DFT results

Calculations on wurtzite BeO (P6_3mc) ([1-100] axis strained by -3.6%, remaining dimensions unchanged) with WC yield a computed smallest valence-to-conduction band gap at the same k-point of 7.805 eV. As measured, unstrained BeO (P63mc) has a band gap of 10.6 eV.

With MN15, we obtain for Ti2SnPtS8 (titanium tin platinum sulfide) (P3m1) ((0001) biaxial strain, ε = -0.8%) a computed smallest valence-to-conduction band gap at the same k-point of 2.842 eV.

Calculations on CsInCdCl6 (cesium indium cadmium chloride) (P312) with GW (G₀W₀@r2SCAN) yield a computed smallest valence-to-conduction band gap at the same k-point of 6.403 eV.

With HSE06@PBE, we obtain for Rb3SbBr6 (Fm-3m) a computed smallest valence-to-conduction band gap at the same k-point of 3.593 eV.

With HISS, we obtain for C4H6 (C2/m) ((001) biaxial strain, ε = -2.25%) a computed smallest valence-to-conduction band gap at the same k-point of 6.756 eV.

Calculations on GaB2As3 (Imm2) (same cell size and shape as GaB2P3) with DFT-HSE06 yield a computed smallest valence-to-conduction band gap at the same k-point of 1.171 eV.

With HSE06+D3, we obtain for C7H5NO5 (P-1) (ε_biax = +1.5% in the (001) plane, all other strains zero) a computed smallest valence-to-conduction band gap at the same k-point of 3.703 eV.

With r2SCAN+D3(BJ)-ATM, we obtain for LiH4PCO3 (P21/c) (-2.4% uniaxial strain along [010]) a computed smallest valence-to-conduction band gap at the same k-point of 6.793 eV.